Simulation summary

Formula & Space group & Case & Method & Result \\
\hline
LuN₂Zr & P4/nmm & - & r2SCAN & modulus of rigidity 161 GPa; Young's modulus 389 GPa \\
PSiTi & P4/nmm & - & r2SCAN & V/N 14.7 A^3/atom \\
AlBeCuMgS₄ & Pc & - & r2SCAN & STH binding energy 0.10 eV; self-trapped hole level depth 0.31 eV \\
Na2CaAl2SiO4(PO4)2 & I41/acd & - & HSE06 & calculated E_g (direct) 7.26 eV \\
GaSi₃Ta₅ & Pnma & (120) face & r2SCAN & E_vac − E_F 4.39 eV \\
Ta2Se & P4/nmm & - & r2SCAN+D4 & net spin moment 0.00 μB/atom \\
BaGe₂Tc₈Ti₁₀ & P4/nmm & - & r2SCAN & surface energy γ of the lowest-energy face in its most stable termination 0.19 J/m²; Φ (lowest-energy face, lowest-energy termination) 2.40 eV \\
La₂OSn & C2/c & - & HSEsol & V/N 27.4 A^3/atom \\
nickel metavanadate & C2/m & - & r2SCAN & bulk modulus K 39 GPa \\
Ca2CdAs2 & Cmc21 & - & r2SCAN & bulk modulus K 47 GPa \\
La₆O₆Se₃Te₂Zn₂ & Imm2 & - & r2SCAN & ΔH_f -2.80 eV/atom \\
AsGeSe & Pnna & - & HSE06 & calculated E_g (direct) 2.38 eV; calculated E_g^SOC 2.25 eV \\
TlMg7Zn6Te7Se7 & R3 & - & r2SCAN & modulus of rigidity 17 GPa; Young's modulus 45 GPa \\
ordered K₀.₇₅Na₀.₂₅CuSe & P4mm & - & HSE06 & calculated E_gap 1.02 eV \\
Li₂LuO₄Y & I4̄m2 & - & PBE0 & calculated E_gap 6.53 eV \\
W(AsO3)(AsO4) & C2 & - & r2SCANh & V/N 14.6 A^3/atom \\